DFT results

(111)-oriented germanium passivated with one hydrogen atom on each topmost atom, ordered monolayer of the alkyne C10H18 (Ge-H* + R-C≡CH → Ge-CH=CHR*, R = octyl), coverage 3.61 molecules nm⁻², 1 per surface cell; rev-vdW-DF2 (remark: this kind of calculation missed its lab check; such tilts were far too large); angle between the chain axis and the surface normal: 52 °
Ni(111) (clean surface), ordered monolayer of C6H6O (R-OH → RO* + ½ H2, R = phenyl), coverage 3.21 molecules nm⁻², 1 per surface cell; rev-vdW-DF2 (remark: this kind of calculation missed its lab check; such tilts were far too large); angle between the chain axis and the surface normal: 62 °
Pt(111) (clean surface), ordered monolayer of the carboxylic acid C13H26O2 (R-COOH → RCOO* + ½ H2, R = dodecyl), coverage 5 molecules nm⁻², 1 per surface cell; rev-vdW-DF2 (remark: this kind of calculation missed its lab check; such tilts were far too large); angle between the chain axis and the surface normal: 33 °
pristine NiAl(110), ordered monolayer of the phosphonic acid C11H26NO3P (R-PO(OH)2 → RPO3H* + ½ H2, R = 11-aminoundecyl), coverage 4.33 molecules nm⁻², 1 per surface cell; rev-vdW-DF2 (remark: this kind of calculation missed its lab check; such tilts were far too large); angle between the chain axis and the surface normal: 38 °
rutile TiO2, clean (110) surface, ordered monolayer of the phosphonic acid C11H23O3P (R-PO(OH)2 → RPO3H* + H*, R = undec-10-enyl, H* on a surface anion), coverage 2.61 molecules nm⁻², 1 per surface cell; rev-vdW-DF2 (remark: this kind of calculation missed its lab check; sensitive to the slab's thickness; such tilts were far too large); angle between the chain axis and the surface normal: 63 °
Al(111) (clean surface), ordered monolayer of the alkyne C6H10 (R-C≡CH → RCC* + ½ H2, R = butyl), coverage 4.84 molecules nm⁻², 1 per surface cell; rev-vdW-DF2 (remark: this kind of calculation missed its lab check; such tilts were far too large); angle between the chain axis and the surface normal: 23 °